HSE06+D3(BJ) gives AgC<sub>2</sub>N<sub>3</sub> (silver dicyanamide) in Cmcm (remark: doubtful) a hole eff. mass (directional harmonic avg.) of 1.096 m_e.
r²SCAN gives Al<sub>2</sub>Cu<sub>2</sub>GeO<sub>6</sub> in C2/m (remark: doubtful) a hole eff. mass (directional harmonic avg.) of 2.471 m_e.
rev-vdW-DF2 gives ordered WSe<sub>1.25</sub>Te<sub>0.75</sub> in Cm a hole eff. mass (directional harmonic avg.) of 1.104 m_e.
PBEsol gives ordered Mg<sub>0.8</sub>Zn<sub>0.2</sub>S in R3m (-0.75% uniaxial strain along [11-20]) a hole eff. mass (directional harmonic avg.) of 0.672 m_e, a ΔE vs. the undeformed cell of 0.260 meV per atom and a uniaxial normal stress (compression negative) of -0.449 GPa.
r²SCAN+D3(BJ) predicts that TiCdRb<sub>2</sub>O<sub>4</sub> in I-4 (remark: doubtful) has a hole eff. mass (directional harmonic avg.) of 3.415 m_e.
PBEsol gives Zn3SSeTe in Imm2 (+3% strain along [010], no Poisson relaxation) a hole eff. mass (directional harmonic avg.) of 0.221 m_e, a ΔE vs. the undeformed cell of 6.299 meV per atom and a uniaxial normal stress (compression negative) of 3.039 GPa.
TPSS predicts that IrHfLiSi in F-43m has a hole eff. mass (directional harmonic avg.) of 0.673 m_e.
PBEsol+D3(BJ) gives K<sub>2</sub>H<sub>2</sub>Te in C2/c a hole eff. mass (directional harmonic avg.) of 2.804 m_e.
PBEsol predicts that rock-salt sodium fluoride in Fm-3m has a hole eff. mass (directional harmonic avg.) of 2.335 m_e.
r²SCAN predicts that ZrMgK<sub>2</sub>Se<sub>3</sub>S in P1 has a hole eff. mass (directional harmonic avg.) of 0.712 m_e and an energy relative to the ordered Pm structure of 4.410 meV per atom.
PBEsol predicts that AlLuH<sub>6</sub> in R-3m (at 2 GPa) (remark: doubtful) has a hole eff. mass (directional harmonic avg.) of 0.363 m_e.
MS0 gives ordered Cd<sub>0.5</sub>Zn<sub>0.5</sub>Se<sub>0.875</sub>Te<sub>0.125</sub> in Pmm2 a hole eff. mass (directional harmonic avg.) of 0.248 m_e.